{"compound": "Ni4Mg5Sc9", "space_group": "P4/mmm", "method": "DFT-r2SCAN", "unscreened intraband plasma energy [eV]": 2.41, "lowest bare plasma energy over all polarisations [eV]": 1.95, "lowest plasmon energy ħω_pl [eV]": 12.63, "localized surface plasmon resonance quality factor −ε_1/ε_2 at 633 nm": 0.06, "solar absorptance α_s (opaque) [%]": 41, "T_vis of a 10 nm film [%]": 29}
{"compound": "TlCdMgEu", "space_group": "F-43m", "method": "DFT-r2SCAN", "unscreened intraband plasma energy [eV]": 4.41, "lowest plasmon energy ħω_pl [eV]": 9.18, "localized surface plasmon resonance quality factor −ε_1/ε_2 at 633 nm": 0.96, "solar absorptance α_s (opaque) [%]": 31, "T_vis of a 10 nm film [%]": 29, "average interband ε₂ between 800 and 2500 nm": 48}
{"compound": "ReFeBa2O6", "space_group": "I4/mmm", "method": "r2SCAN+U", "unscreened intraband plasma energy [eV]": 1.70, "lowest bare plasma energy over all polarisations [eV]": 1.50, "lowest plasmon energy ħω_pl [eV]": 0.97, "transparency bandwidth above the plasmon resonance [eV]": 1.39, "solar absorptance α_s (opaque) [%]": 80, "T_vis of a 10 nm film [%]": 91}
{"compound": "RuNb5Ta2", "space_group": "Pbam", "method": "DFT-r2SCAN", "unscreened intraband plasma energy [eV]": 6.42, "lowest bare plasma energy over all polarisations [eV]": 5.24, "lowest plasmon energy ħω_pl [eV]": 11.00, "localized surface plasmon resonance quality factor −ε_1/ε_2 at 633 nm": 0.17, "solar absorptance α_s (opaque) [%]": 32, "T_vis of a 10 nm film [%]": 18}
{"compound": "NbSi", "space_group": "Pnma", "method": "DFT-r2SCAN", "unscreened intraband plasma energy [eV]": 4.90, "lowest bare plasma energy over all polarisations [eV]": 4.22, "lowest plasmon energy ħω_pl [eV]": 19.97, "localized surface plasmon resonance quality factor −ε_1/ε_2 at 633 nm": 0.06, "solar absorptance α_s (opaque) [%]": 42, "T_vis of a 10 nm film [%]": 27}
{"compound": "BiHf5", "space_group": "Cmmm", "method": "DFT-r2SCAN", "unscreened intraband plasma energy [eV]": 2.85, "lowest bare plasma energy over all polarisations [eV]": 2.52, "lowest plasmon energy ħω_pl [eV]": 17.03, "solar absorptance α_s (opaque) [%]": 44, "T_vis of a 10 nm film [%]": 24, "hyperbolic window width [eV]": 0.00}
{"compound": "LaSe2 (lanthanum diselenide)", "space_group": "I4/mmm", "method": "r2SCAN+rVV10", "unscreened intraband plasma energy [eV]": 4.72, "lowest bare plasma energy over all polarisations [eV]": 0.14, "lowest plasmon energy ħω_pl [eV]": 10.48, "solar absorptance α_s (opaque) [%]": 54, "T_vis of a 10 nm film [%]": 76, "hyperbolic window width [eV]": 1.56}
{"compound": "GaZn5Y6", "space_group": "Cmmm", "method": "DFT-r2SCAN", "unscreened intraband plasma energy [eV]": 3.42, "lowest bare plasma energy over all polarisations [eV]": 3.29, "lowest plasmon energy ħω_pl [eV]": 12.93, "solar absorptance α_s (opaque) [%]": 47, "T_vis of a 10 nm film [%]": 24, "hyperbolic window width [eV]": 0.00}
{"compound": "Al6PtLa2Si4", "space_group": "R-3m", "method": "DFT-r2SCAN", "unscreened intraband plasma energy [eV]": 3.60, "lowest bare plasma energy over all polarisations [eV]": 2.01, "lowest plasmon energy ħω_pl [eV]": 14.84, "solar absorptance α_s (opaque) [%]": 50, "T_vis of a 10 nm film [%]": 26, "hyperbolic window width [eV]": 0.00}
{"compound": "AgNi6Fe", "space_group": "P4/mmm", "method": "DFT-r2SCAN", "unscreened intraband plasma energy [eV]": 6.26, "lowest bare plasma energy over all polarisations [eV]": 5.92, "localized surface plasmon resonance quality factor −ε_1/ε_2 at 633 nm": 0.66, "solar absorptance α_s (opaque) [%]": 29, "T_vis of a 10 nm film [%]": 19, "hyperbolic window width [eV]": 0.00}
{"compound": "ZnZr3C", "space_group": "Cmmm", "method": "DFT-r2SCAN", "unscreened intraband plasma energy [eV]": 3.09, "lowest bare plasma energy over all polarisations [eV]": 2.02, "lowest plasmon energy ħω_pl [eV]": 16.61, "solar absorptance α_s (opaque) [%]": 46, "T_vis of a 10 nm film [%]": 28, "hyperbolic window width [eV]": 0.00}
{"compound": "SnZn5Sc6", "space_group": "Cmmm", "method": "DFT-r2SCAN", "unscreened intraband plasma energy [eV]": 2.88, "lowest bare plasma energy over all polarisations [eV]": 2.61, "lowest plasmon energy ħω_pl [eV]": 13.59, "localized surface plasmon resonance quality factor −ε_1/ε_2 at 633 nm": 0.00, "solar absorptance α_s (opaque) [%]": 48, "T_vis of a 10 nm film [%]": 26}